Calculated properties

We ran optB88-vdW//rev-vdW-DF2 on AlClI* → AlCl* + I* on the Al-terminated Al3Ta(110) surface (remark: this method puts whole depositions too far uphill) and found that its reaction energy with each species adsorbed separately is 0.39 eV.